## Sc3AsTe2 in C2/m, (10-1) surface
DFT-r2SCAN results
remark: on (10−1), N next to Sc, H to As and Sc
barrier to splitting adsorbed NH3 in r2SCAN: 1.56 eV
barrier to splitting gaseous NH3 in r2SCAN: 0.49 eV
transition-state energy for splitting NH3 in r2SCAN: 0.489 eV

## orthorhombic Ba2NaO (001) in #67
DFT-r2SCAN results
remark: on (001), N next to Ba, H to Ba and Na
barrier to splitting adsorbed NH3 in r2SCAN: 1.14 eV
barrier to splitting gaseous NH3 in r2SCAN: 0.59 eV
transition-state energy for splitting NH3 in r2SCAN: 0.591 eV

## cubic La3Sn (221) in #221
DFT-r2SCAN results
remark: on (221), next to La
barrier to splitting adsorbed NH3 in r2SCAN: 0.62 eV
transition-state energy for splitting NH3 in r2SCAN: -0.207 eV
energy of NH3's fragments side by side in r2SCAN: -2.34 eV

## LuPb2 in I4/mmm, (001) surface
DFT-r2SCAN results
remark: on (001), N next to Lu, H to Lu and Pb
barrier to splitting adsorbed NH3 in r2SCAN: 1.70 eV
barrier to splitting gaseous NH3 in r2SCAN: 1.50 eV
transition-state energy for splitting NH3 in r2SCAN: 1.501 eV

## orthorhombic Mn3Ni5 (221) in #65
DFT-r2SCAN results
remark: on (221), N next to Mn, H to Mn and Ni
barrier to splitting adsorbed NH3 in r2SCAN: 1.09 eV
barrier to splitting gaseous NH3 in r2SCAN: 0.26 eV
energy of NH3's fragments side by side in r2SCAN: -1.34 eV
transition-state energy for splitting NH3 in r2SCAN: 0.26 eV

## TaNbC2 in R-3m, (10-14) surface
DFT-r2SCAN results
remark: on (10−14), N next to Ta, H to C and Ta
barrier to splitting adsorbed NH3 in r2SCAN: 1.17 eV
barrier to splitting gaseous NH3 in r2SCAN: 0.32 eV
transition-state energy for splitting NH3 in r2SCAN: 0.318 eV

## orthorhombic In4NiSr (112) in #63
DFT-r2SCAN results
remark: on (112), N next to Ni and Sr, H to Ni
barrier to splitting adsorbed NH3 in r2SCAN: 0.87 eV
barrier to splitting gaseous NH3 in r2SCAN: 0.08 eV
transition-state energy for splitting NH3 in r2SCAN: 0.08 eV

## Sc4ZrN5 in Immm, (010) surface
DFT-r2SCAN results
remark: on (010), nearest to N and Sc
barrier to splitting adsorbed NH3 in r2SCAN: 0.60 eV
energy of NH3's fragments side by side in r2SCAN: -0.30 eV
transition-state energy for splitting NH3 in r2SCAN: -0.07 eV

## tetragonal Cu4Si (121) in #87
DFT-r2SCAN results
remark: on (121), next to Cu
barrier to splitting adsorbed NH3 in r2SCAN: 1.64 eV
barrier to splitting gaseous NH3 in r2SCAN: 0.97 eV
energy of NH3's fragments side by side in r2SCAN: -0.07 eV
transition-state energy for splitting NH3 in r2SCAN: 0.974 eV

## monoclinic Sc4SiTe3 (10-1) in #13
DFT-r2SCAN results
remark: on (10−1), N next to Sc, H to Sc and Si
barrier to splitting adsorbed NH3 in r2SCAN: 1.14 eV
barrier to splitting gaseous NH3 in r2SCAN: 0.06 eV
energy of NH3's fragments side by side in r2SCAN: -0.58 eV
transition-state energy for splitting NH3 in r2SCAN: 0.058 eV

## Ti4C3 in Cmmm, (201) surface
DFT-r2SCAN results
remark: on (201), next to Ti
barrier to splitting adsorbed NH3 in r2SCAN: 0.72 eV
energy of NH3's fragments side by side in r2SCAN: -1.97 eV
transition-state energy for splitting NH3 in r2SCAN: -0.255 eV

## orthorhombic OSc (031) in #59
DFT-r2SCAN results
remark: on (031), next to Sc
barrier to splitting adsorbed NH3 in r2SCAN: 0.58 eV
transition-state energy for splitting NH3 in r2SCAN: -0.528 eV

## monoclinic O2Sc5 (510) in #15
DFT-r2SCAN results
remark: on (510), next to Sc
barrier to splitting adsorbed NH3 in r2SCAN: 0.42 eV
energy of NH3's fragments side by side in r2SCAN: -3.12 eV
transition-state energy for splitting NH3 in r2SCAN: -0.545 eV

## orthorhombic Co2GaZr2 (112) in #71
DFT-r2SCAN results
remark: on (112), N next to Zr, H to Co and Zr
barrier to splitting adsorbed NH3 in r2SCAN: 0.79 eV
transition-state energy for splitting NH3 in r2SCAN: -0.4 eV
energy of NH3's fragments side by side in r2SCAN: -2.12 eV

## orthorhombic HfPTi2 (130) in #63
DFT-r2SCAN results
remark: on (130), N next to Hf and Ti, H to Hf
barrier to splitting adsorbed NH3 in r2SCAN: 0.55 eV
transition-state energy for splitting NH3 in r2SCAN: -0.672 eV

## LiY3Te4 in I4/mmm, (100) surface
DFT-r2SCAN results
remark: on (100), next to Y
barrier to splitting adsorbed NH3 in r2SCAN: 1.56 eV
barrier to splitting gaseous NH3 in r2SCAN: 0.54 eV
energy of NH3's fragments side by side in r2SCAN: -1.00 eV
transition-state energy for splitting NH3 in r2SCAN: 0.544 eV

## monoclinic BHf4N2 (001) in #12
DFT-r2SCAN results
remark: on (001), next to Hf
barrier to splitting adsorbed NH3 in r2SCAN: 0.45 eV
transition-state energy for splitting NH3 in r2SCAN: -0.692 eV
energy of NH3's fragments side by side in r2SCAN: -3.82 eV

## monoclinic AgLi3Zn (10-1) in #11
DFT-r2SCAN results
remark: on (10−1), N next to Li, H to Li and Zn
barrier to splitting adsorbed NH3 in r2SCAN: 0.85 eV
barrier to splitting gaseous NH3 in r2SCAN: 0.18 eV
energy of NH3's fragments side by side in r2SCAN: -1.15 eV
transition-state energy for splitting NH3 in r2SCAN: 0.175 eV

## hexagonal Ag2Ga2HfZr (10-12) in #187
DFT-r2SCAN results
remark: on the Ag side of (10−12), N next to Hf, H to Ag and Hf
barrier to splitting adsorbed NH3 in r2SCAN: 0.85 eV
transition-state energy for splitting NH3 in r2SCAN: -0.538 eV
energy of NH3's fragments side by side in r2SCAN: -1.77 eV

## monoclinic Hf3OZr (001) in #12
DFT-r2SCAN results
remark: on (001), N next to Hf and Zr, H to Hf
barrier to splitting adsorbed NH3 in r2SCAN: 0.42 eV
energy of NH3's fragments side by side in r2SCAN: -2.91 eV
transition-state energy for splitting NH3 in r2SCAN: -0.657 eV

## rhombohedral AsSSc2 (10-14) in #166
DFT-r2SCAN results
remark: on (10−14), N next to Sc, H to As and Sc
barrier to splitting adsorbed NH3 in r2SCAN: 1.60 eV
barrier to splitting gaseous NH3 in r2SCAN: 0.66 eV
energy of NH3's fragments side by side in r2SCAN: 0.60 eV
transition-state energy for splitting NH3 in r2SCAN: 0.662 eV

## tetragonal Ba3In5Li2 (110) in #127
DFT-r2SCAN results
remark: on (110), N next to Ba, H to Ba and In
barrier to splitting adsorbed NH3 in r2SCAN: 1.12 eV
barrier to splitting gaseous NH3 in r2SCAN: 0.34 eV
energy of NH3's fragments side by side in r2SCAN: -0.72 eV
transition-state energy for splitting NH3 in r2SCAN: 0.341 eV

## orthorhombic N2ScZr2 (103) in #71
DFT-r2SCAN results
remark: on (103), nearest to Sc and Zr
barrier to splitting adsorbed NH3 in r2SCAN: 0.64 eV
transition-state energy for splitting NH3 in r2SCAN: -0.241 eV

## tetragonal GeTeTh (001) in #139
DFT-r2SCAN results
remark: on (001), N next to Th, H to Te
barrier to splitting adsorbed NH3 in r2SCAN: 2.34 eV
barrier to splitting gaseous NH3 in r2SCAN: 1.55 eV
energy of NH3's fragments side by side in r2SCAN: 1.33 eV
transition-state energy for splitting NH3 in r2SCAN: 1.547 eV

## cubic GeNi2Ti (110) in #225
DFT-r2SCAN results
remark: on (110), next to Ti
barrier to splitting adsorbed NH3 in r2SCAN: 0.82 eV
transition-state energy for splitting NH3 in r2SCAN: -0.517 eV

## monoclinic Ba3Hg8Sn3 (20-1) in #12
DFT-r2SCAN results
remark: on the BaHg2 side of (20−1), N next to Ba, H to Ba and Sn
barrier to splitting adsorbed NH3 in r2SCAN: 1.48 eV
barrier to splitting gaseous NH3 in r2SCAN: 0.86 eV
transition-state energy for splitting NH3 in r2SCAN: 0.857 eV

## monoclinic C3Sc2Ta2 (31-1) in #12
DFT-r2SCAN results
remark: on (31−1), N next to Ta, H to Sc and Ta
barrier to splitting adsorbed NH3 in r2SCAN: 0.61 eV
transition-state energy for splitting NH3 in r2SCAN: -0.259 eV

## orthorhombic CoScSn (101) in #62
DFT-r2SCAN results
remark: on (101), N next to Co and Sc, H to Co
barrier to splitting adsorbed NH3 in r2SCAN: 0.68 eV
transition-state energy for splitting NH3 in r2SCAN: -0.482 eV

## monoclinic C2Hf2Zr (10-1) in #12
DFT-r2SCAN results
remark: on (10−1), N next to Hf, H to C and Hf
barrier to splitting adsorbed NH3 in r2SCAN: 0.73 eV
transition-state energy for splitting NH3 in r2SCAN: -0.386 eV

## orthorhombic Al2CoMg (010) in #63
DFT-r2SCAN results
remark: on (010), N next to Mg, H to Co
barrier to splitting adsorbed NH3 in r2SCAN: 0.90 eV
transition-state energy for splitting NH3 in r2SCAN: -0.057 eV

## orthorhombic Cu2Ga3Hf2 (010) in #65
DFT-r2SCAN results
remark: on (010), N next to Hf, H to Ga and Hf
barrier to splitting adsorbed NH3 in r2SCAN: 1.01 eV
transition-state energy for splitting NH3 in r2SCAN: -0.393 eV

## tetragonal Ho5In4Zn (110) in #123
DFT-r2SCAN results
remark: on (110), N next to Ho, H to Ho and Zn
barrier to splitting adsorbed NH3 in r2SCAN: 1.04 eV
energy of NH3's fragments side by side in r2SCAN: -2.04 eV
transition-state energy for splitting NH3 in r2SCAN: -0.093 eV